At the DFT (PBEsol) level, rhombohedral Ru-Ir-Sn compound RuIr3Sn4 (#146) shows a calculated bandgap of 0.00 eV. According to DFT (PBE), trigonal tantalum tungsten molybdenum carbide (TaW2Mo2C5) (#156) (sheared by +1.5% between the [1-100] and [0001] axes) has a calculated bandgap of 0.00 eV. At the HSE06@PBE level, cubic lead calcium molybdenum oxide (Pb2CaMoO6) (#225) shows a calculated bandgap of 3.47 eV. At the HSE06 hybrid DFT level, trigonal Al4PAs2Sb (#156) (lattice parameters set to Ga4PAs2Sb values) shows a calculated bandgap of 1.29 eV. According to PBE+D3(BJ), trigonal vanadium tin sulfide (VSnS4) (#164) (uniaxial strain ∥ [1-100]: -0.5%) has a calculated bandgap of 0.00 eV. At the rSCAN level, CuPt-ordered InP0.5As0.5 ((0001) in-plane biaxial strain of -1.5%) shows a calculated bandgap of 0.33 eV. According to DFT (PBE), SnGeO2 (P4/nmm) (+3% uniaxial strain along [110]) has a calculated bandgap of 1.00 eV. Experimentally, unstrained Cd2Ta2O7 (Fd-3m) has a band gap of 3.35 eV. According to HSE06@PBE, Cd2Ta2O7 (Fd-3m) (+1.5% biaxial strain in the (001) plane) has a calculated bandgap of 3.53 eV. According to PBE0@PBE, trigonal ordered Cd0.5Zn0.5S (#156) ((10-10) in-plane biaxial strain of -1.2%) has a calculated bandgap of 2.93 eV. At the DFT (PBEsol) level, rhombohedral Ir-Co compound IrCo (#166) ((11-20) in-plane biaxial strain of -0.8%) shows a calculated bandgap of 0.00 eV. At the PBE0 level, rhombohedral bismuth antimonide (Bi3Sb5) (#160) ((0001) in-plane biaxial strain of -0.75%) (remark: doubtful: the k-points may have missed a band edge, or a crossing of bands) shows a calculated bandgap of 0.94 eV. According to PBE0@PBE, a free-standing 2D crystal of ordered In0.5Ga0.5S (uniaxially strained in-plane by +1.5%, normal to a shortest lattice vector) has a calculated bandgap of 3.43 eV.